{"formula": "InGaZnO4 (amorphous, low density, 5.53 g/cm³)", "case": "O atom (bonded to 2 In and 1 Zn; 3.60 Å from the defect) at an O vacancy holding two H (charge 0; as two H on metals; the missing O was bonded to 2 In and 1 Zn; nearest metals In at 2.0 Å, Zn at 2.1 Å, In at 2.1 Å, Zn at 3.6 Å and Zn at 3.6 Å)", "xc": "r2SCAN", "remark": "not checked against measurements; a learned potential made the glass; with the core hole its sign may differ", "O 1s binding energy shift in the initial-state approximation, relative to the O mean in the pristine film [eV]": -0.51, "initial-state O 1s core-level binding energy shift relative to the same atom in the defect-free structure [eV]": 0.12}